r2SCAN run on Cs2AuCl6 (Cmmm) finished: current spin polarization (I_maj − I_min)/(I_maj + I_min) = 0.0 %, smallest principal plasma frequency = 0.25 eV, maximum plasma frequency (r2SCAN) = 3.60 eV, resistivity × mean free path (ρλ) = 112.3 10⁻¹⁶ Ω m², ρλ figure of merit along the optimum axis = 37.8 10⁻¹⁶ Ω m², root-mean-square band velocity at E_F = 10.00 10⁵ m/s